{"compound": "amorphous Al₀.₄₄Hf₀.₂₄La₀.₂₁Y₀.₁₁O₀.₉₉N₀.₄₂", "method": "r2SCAN+rVV10", "remark": "a learned potential made the glass", "density [g/cm^3]": 5.839, "Young's modulus of elasticity [GPa]": 114, "average cation coordination number": 5.22, "mean bond length ⟨d⟩ [Å]": 2.148, "energy of formation from the elements [eV/atom]": -2.87}
{"compound": "amorphous Al₂O₃-ZrO₂ (molar ratio 33.3:66.7)", "method": "r2SCAN+rVV10", "remark": "a learned potential made the glass", "density [g/cm^3]": 4.539, "Young's modulus of elasticity [GPa]": 157, "average cation coordination number": 5.65, "mean bond length ⟨d⟩ [Å]": 2.010, "energy of formation from the elements [eV/atom]": -3.45}
{"compound": "amorphous Hf₀.₅₃Zr₀.₄₇O₂", "method": "r2SCAN+rVV10", "remark": "a learned potential made the glass", "density [g/cm^3]": 7.594, "Young's modulus of elasticity [GPa]": 144, "average cation coordination number": 6.47, "mean bond length ⟨d⟩ [Å]": 2.113, "energy of formation from the elements [eV/atom]": -3.70}
{"compound": "amorphous Te₈₉Ge₁₁", "method": "r2SCAN+rVV10", "remark": "a learned potential made the glass", "density [g/cm^3]": 5.617, "Young's modulus of elasticity [GPa]": 19.0, "mean coordination": 2.41, "mean bond length ⟨d⟩ [Å]": 2.781, "energy of formation from the elements [eV/atom]": 0.106}
{"compound": "amorphous HfO₂-La₂O₃-TiO₂ (molar ratio 62.6:22.7:14.7)", "method": "r2SCAN+rVV10", "remark": "a learned potential made the glass", "density [g/cm^3]": 7.495, "Young's modulus of elasticity [GPa]": 113, "average cation coordination number": 6.47, "mean bond length ⟨d⟩ [Å]": 2.245, "energy of formation from the elements [eV/atom]": -3.73}
{"compound": "amorphous HfO₂-TiO₂-SrO (molar ratio 75:16:9)", "method": "r2SCAN+rVV10", "remark": "a learned potential made the glass", "density [g/cm^3]": 8.168, "Young's modulus of elasticity [GPa]": 131, "average cation coordination number": 6.33, "mean bond length ⟨d⟩ [Å]": 2.132, "energy of formation from the elements [eV/atom]": -3.64}
{"compound": "amorphous Ta₂O₅-ZrO₂-HfO₂ (molar ratio 41.8:39.7:18.4)", "method": "r2SCAN+rVV10", "remark": "a learned potential made the glass", "density [g/cm^3]": 7.484, "Young's modulus of elasticity [GPa]": 114, "average cation coordination number": 6.09, "mean bond length ⟨d⟩ [Å]": 2.037, "energy of formation from the elements [eV/atom]": -3.28}
{"compound": "amorphous Co67Hf19Ni14", "method": "r²SCAN", "remark": "a learned potential made the glass", "density [g/cm^3]": 10.69, "mean coordination": 12.4, "mean bond length ⟨d⟩ [Å]": 2.622, "energy of formation from the elements [eV/atom]": -0.0816}
{"compound": "amorphous Sn65Ga16In13Zn6 oxide", "method": "r2SCAN+rVV10", "remark": "a learned potential made the glass", "density [g/cm^3]": 6.339, "Young's modulus of elasticity [GPa]": 120, "average cation coordination number": 5.62, "mean bond length ⟨d⟩ [Å]": 2.056, "energy of formation from the elements [eV/atom]": -1.78}
{"compound": "amorphous As27Sb16Ge8Te40.2Se8.8", "method": "a learned potential", "density [g/cm^3]": 5.345, "atomic number density [atoms/nm³]": 31.02, "mean coordination number ⟨r⟩": 2.773}
{"compound": "amorphous Si82La10Ta8 oxide", "method": "a learned potential", "density [g/cm^3]": 2.944, "atomic number density [atoms/nm³]": 63.73, "average cation coordination number": 4.311}
{"compound": "Co₇₆Sc₁₃Zr₁₁ glass", "method": "r²SCAN", "remark": "a learned potential made the glass", "density [g/cm^3]": 7.491, "mean coordination": 12.5, "mean bond length ⟨d⟩ [Å]": 2.677, "energy of formation from the elements [eV/atom]": -0.0490}